{"formula": "La6GaSn2", "sg": "No. 189", "xc": "PBEsol", "electronic DOS in a window of about ±0.2 eV centered on the Fermi energy [states/eV per atom]": 1.024, "G_Hill [GPa]": 21.97, "Hill Young's modulus EH [GPa]": 57.59, "C11 [GPa]": 76.44, "C12 [GPa]": 36.14, "C13 [GPa]": 38.62}